Computed values

Q: What does r²SCAN+rVV10 give for calcium aluminum antimonide (Ca3Al2Sb4) in #15?
A: The hole mass (at 9° from the normal to the ab plane) is 0.15 m_e, the hole mass (along b) is 0.38 m_e and the hole mass (at 9° from a) is 0.48 m_e.